When the band of the symmetric Si-H stretch of SiH3 bonded to Ge (mixed with the antisymmetric Si-H stretch of SiH3 bonded to Si; 2 modes per cell) at the reacting site after the step Si2H6(g) → SiH3* + SiH3* (at neighbouring atoms of two dimers in one row (bare Si and bare Ge)) on otherwise H-covered Si(001)-2×1 (2.4 nm² cell) is calculated with r2SCAN+rVV10 (remark: the product may have lower forms), the mean harmonic wavenumber weighted by IR intensity is 2200 cm^-1, the Morse estimate of the anharmonic vibrational wave number is 2123 cm^-1 and the harmonic wavenumber with deuterium substituted for hydrogen is 1577 cm^-1. When the band of the Si-O stretch of OH bonded to Si (mixed with the bend of OH bonded to Si; motion of the slab's own bonds; one mode per cell) at the reacting site after the step O-H* + SiH2I2 → O-SiH2I* + HI on amorphous SiO₂ slab bearing 4.1 OH per square nanometer of surface (1.5 nm² cell) is calculated with r2SCAN+rVV10 (remark: such values missed their lab check in r2SCAN+rVV10; one small patch, and a learned potential made the glass; the product may have lower forms), the harmonic vibrational frequency is 908 cm^-1.